Formula	Space group	System	Method	Remark	Result
AgGaO$_2$	I-42d, #122	-	HSE06 hybrid DFT	-	lattice constant a 5.109 Å; lattice constant c 8.397 Å; density 6.351 g/cm³; mean distance to the nearest neighbour 1.983 Å; shortest distance from Ga to its first shell of neighbours 1.846 Å; longest distance from Ga to its first shell of neighbours 1.846 Å
CaCuZnAl	R3m, #160	-	DFT (PBEsol)	-	lowest optical phonon at the zone centre (negative if imaginary) 117.7 cm⁻¹; resistivity from phonons at 300 K (in the basal plane) 9.304 μΩ cm; resistivity from phonons at 300 K (along c) 30.22 μΩ cm; electron-phonon coupling constant λ 0.378; electrons' mean free path at 300 K 11.22 nm
Ta$_2$WVC$_4$	Pmm2, #25	-	DFT (PBEsol)	-	bulk modulus 325 GPa
RuNiCuAl$_3$	P4mm, #99	-	r2SCAN+rVV10	-	resistivity times mean free path, ρλ (along c) 14.03 10⁻¹⁶ Ω m²
Bi2Si2O7	C2/m	-	r2SCAN+D3(BJ)-ATM	-	formation energy -2.27 eV per atom
Cu2Al2SeSTe2	C2	-	DFT (PBEsol)	-	hole mass (harmonic mean over directions) 0.304 m_e; shear modulus (Hill average) 27.91 GPa; Young's modulus (Hill average) 73.54 GPa; Poisson's ratio (Hill average) 0.317; longitudinal speed of sound in a polycrystal 4.598 km/s
Ca3Hf3Sb2P4	P-1	-	r2SCAN meta-GGA	-	density 6.106 g/cm³; mean distance to the nearest neighbour 2.724 Å; lattice constant a 6.858 Å; lattice constant b 6.882 Å; lattice constant c 7.149 Å; mean distance from the Ca site to its 6 nearest neighbours 2.977 Å
Sn$_3$Hg$_2$PbS$_6$	P-31m, #162	-	DFT-LDA	doubtful: the cell and its end members may not have kept one structure	energy of mixing from SnHgS2 and SnPbS2 in the P-3m1 structure 14.78 meV/atom
Na2Li2TiO4	C2/m	-	DFT (PBEsol)	-	elastic Debye temperature 622.6 K
Sc$_2$TiN$_2$	Immm, #71	-	DFT (PBEsol)	-	density of states within about 0.2 eV of the Fermi level 0.571 states/eV per atom; shear modulus (Hill average) 106.2 GPa; Young's modulus (Hill average) 262.8 GPa; Drude plasma energy (mean over directions) 4.059 eV; resistivity times mean free path, ρλ (mean over directions) 11.97 10⁻¹⁶ Ω m²; Poisson's ratio (Hill average) 0.238
CsRb$_2$Na$_3$As$_2$	R-3m, #166	-	HSE06 hybrid DFT	-	theoretical band gap 0.68 eV
BaCF	C2/m, #12	-	DD-RSH-CAM	-	theoretical smallest direct gap 6.765 eV
SrPdO$_3$	C2/m, #12	-	MACE-MPA-0 (machine-learned potential)	-	formation energy -1.55 eV per atom
Al$_3$InPAs$_3$	Cm, #8	-	r2SCAN meta-GGA	-	formation energy -0.23 eV per atom
BaMgAg$_2$	R-3m, #166	-	HSE06 hybrid DFT	-	lowest optical phonon at the zone centre (negative if imaginary) 61.64 cm⁻¹
Mo$_2$Si	I4/mcm, #140	-	optPBE-vdW	-	lowest optical phonon at the zone centre (negative if imaginary) 131.7 cm⁻¹
K$_2$AuI	Fm-3m, #225	-	HSE06 hybrid DFT	-	volume 36.8 Å³ per atom
TaRhAuMn	I-4m2, #119	-	PBEsol+DMFT	-	largest lasting moment of a d shell in the paramagnet 2.898 μB; largest instantaneous moment of a d shell 3.212 μB
HgZnSeS	Cc	+2.4% uniaxial strain along [010], other dimensions held	MACE-MPA-0 (machine-learned potential)	-	energy relative to the unstrained cell 3.680 meV/atom; uniaxial stress, positive in tension 1.921 GPa
MgAl$_8$	I4/mmm, #139	-	PBEsol+D3(BJ)	-	theoretical band gap 0.00 eV
YPt$_4$In	F-43m, #216	-	r2SCAN meta-GGA	-	density 14.96 g/cm³; mean distance to the nearest neighbour 2.831 Å; lattice constant a 7.588 Å; mean distance from the Pt site to its 6 nearest neighbours 2.683 Å
BaMg2P2O8	P-3	-	r2SCAN meta-GGA	-	formation energy -3.00 eV per atom
Ni$_2$AgSn	Cmcm, #63	-	r2SCAN-L	-	theoretical band gap 0.00 eV
Mo4C3Si	Pmm2	-	r2SCAN meta-GGA	-	density of states within about 0.2 eV of the Fermi level 0.337 states/eV per atom